Computed values

Task: estimate the ωB97X-D3(BJ) result for gaseous CoCp(CO)(CNMe) (name: carbonyl(cyclopentadienyl)(methyl isocyanide)cobalt).
Answer: zero-point energy 3.869 eV

Task: estimate the ωB97X-D3(BJ) result for gaseous VCpF⁻ (quintet, anion of: (cyclopentadienyl)fluorovanadium) (remark: a ground state's spin is unsure; the ion is at best metastable).
Answer: zero-point energy 2.308 eV

Task: estimate the ωB97X-D3(BJ) result for gaseous LaCl3(py)⁺ (doublet, cation of: trichloro(pyridine)lanthanum).
Answer: zero-point energy 2.564 eV

Q: What does ωB97X-D3(BJ) give for gaseous SeMePh⁻ (doublet, in loosely held pieces, anion of: methyl(phenyl)selenium) (remark: the ion is at best metastable)?
A: The zero-point energy is 3.312 eV.